Calculated properties

DFT-r2SCAN run on α-Al2O3 (R-3c), Ta on Al's site, net spin 0 μB at charge +2 and 1 μB at charge +1 (remark: such values missed their lab check) finished: photoluminescence linewidth at 0 K for recombination of a conduction-band electron with the defect in charge state +2 = 0.71 eV, PL band width W(0 K) for hole capture by the +1 state = 0.72 eV